First-principles data

Se-site Sb (site 1 of 2) in Ge₄SSe₂Te (space group Pm, no. 6) (substituted fraction x = 1/8) was studied in PET-MAD-S 1.6 (machine-learned potential) (remark: doubtful: it includes the strain energy of another functional's geometry), where its ΔE_sub equals 1.3 eV. Zr-site Ti in ZrSnS₄ (space group P3̄m1, no. 164) (substituted fraction x = 1/4) was studied in r2SCAN+D3(BJ), where its ΔE_sub equals 1.1 eV. Al-site Fe (site 2 of 3) in In₃Al₃PAs₅ (space group P3m1, no. 156) (substituted fraction x = 1/9) was studied in MACE-MPA-0 (machine-learned potential), where its ΔE_sub equals 1.9 eV. Nb substituting for Ti in Ta2TiC3 (space group I4/mmm) (1 in 5) was studied in r2SCAN (remark: doubtful: it includes the strain energy of another functional's geometry), where its ΔE_sub equals 1.1 eV. Within PBEsol, Ge-site As in GeSi₄C (space group P3m1, no. 156) (substituted fraction x = 1/4) is found to have a ΔE_sub of 0.2 eV. Within SevenNet-0 (machine-learned potential), Cr-site Ni in Sr₃CrN₃ (space group P6₃/m, no. 176) (substituted fraction x = 1/4) is found to have a ΔE_sub of 2.5 eV. Ga-site Pb in CdInGaSe₄ (space group I4̄, no. 82) (substituted fraction x = 1/5) was studied in AM05 (remark: doubtful: it includes the strain energy of another functional's geometry), where its ΔE_sub equals 1.5 eV. S-site P (next to 3 Cd and 1 Mg) in MgCd₂S₂Se (space group Cm, no. 8) (biaxially strained by -2.4% in the ordered crystal's own (112̄0) plane, 1 out of 8) was studied in PBEsol, where its ΔE_sub equals 2.5 eV. Bi substituting for Se (site 4 of 4) in Hf3Ta2S6Se4 (space group P3m1) (1 in 12) was studied in PBE+D3(BJ), where its ΔE_sub equals 2.5 eV. Sb-site Pb in Bi₅Sb₃ (space group R3m, no. 160) (substituted fraction x = 1/12) was studied in PET-OMAD-S (machine-learned potential), where its ΔE_sub equals 0.2 eV. Si-site As (next to 6 Co, 1 Rh and 6 Si) in RhCo₃Si₄ (space group R3, no. 146) (substituted fraction x = 1/16) was studied in r2SCAN (remark: doubtful: it includes the strain energy of another functional's geometry), where its ΔE_sub equals 1.4 eV. Sb-site Pb (3-fold site) in Sb₂SSeI₂ (space group P2₁/m, no. 11) (substituted fraction x = 1/8) was studied in r2SCAN+rVV10 (remark: doubtful: it includes the strain energy of another functional's geometry), where its ΔE_sub equals 0.1 eV. Sb-site Ge in hexagonal rubidium antimonide (space group P6₃/mmc, no. 194) (substituted fraction x = 1/6) was studied in AM05 (remark: doubtful: it includes the strain energy of another functional's geometry), where its ΔE_sub equals 2.2 eV. Bi substituting for W (next to 6 Se) in W2Mo2S3Se5 (space group P3m1) (1 in 6) was studied in PET-OMat-S+D3(BJ) (machine-learned potential), where its ΔE_sub equals 4.7 eV. Pb-site In in La₂PbSnO₆ (space group R3̄, no. 148) (substituted fraction x = 1/4) was studied in PBE, where its ΔE_sub equals 0.6 eV. Pb substituting for Sn (site 2 of 5) in NaSn2 (space group C2/m) (1 in 16) was studied in LDA (remark: doubtful: it includes the strain energy of another functional's geometry), where its ΔE_sub equals 0.2 eV. P substituting for O (next to 3 Sn) in HfSnO4 (space group P-3m1) (1 in 16) was studied in PBE+D3(BJ), where its ΔE_sub equals 4.7 eV. Zr-site In (next to 3 S and 3 Se) in ZrSSe (space group P1, no. 1) (substituted fraction x = 1/12) was studied in rVV10, where its ΔE_sub equals 4.0 eV. Within r2SCAN, N substituting for O (site 1 of 9) in rhombohedral Ca3SiO5 (space group R3m) (1 in 15) (remark: doubtful: it includes the strain energy of another functional's geometry) is found to have a ΔE_sub of 5.7 eV. In-site As (next to 10 Au and 2 Ni) in Ni₅Au₇AgIn₃ (space group Amm2, no. 38) (substituted fraction x = 1/6) was studied in r2SCAN (remark: doubtful: it includes the strain energy of another functional's geometry), where its ΔE_sub equals 1.3 eV. Zn-site Sb in zinc gallium selenide (ZnGa₂Se₄) (space group I4̄, no. 82) (+3% (001) epitaxial strain, dopant fraction 1/5) was studied in LDA (remark: doubtful: it includes the strain energy of another functional's geometry), where its ΔE_sub equals 2.4 eV. Within r2SCAN, Au substituting for Hg (site 1 of 3) in Cd3Hg3STe5 (space group Cm) (1 in 9) (remark: doubtful: it includes the strain energy of another functional's geometry) is found to have a ΔE_sub of 0.9 eV. Within revPBE, N-site Ge (next to 3 Si and 1 Zn) in zinc silicon nitride (ZnSiN₂) (space group P3m1, no. 156) (substituted fraction x = 1/18) (remark: doubtful: it includes the strain energy of another functional's geometry) is found to have a ΔE_sub of 3.5 eV. Ga substituting for Ti in a sheet of ZrTiP2Cl2 (1 in 6) was studied in MACE-MPA-0 (machine-learned potential), where its ΔE_sub equals 0.8 eV.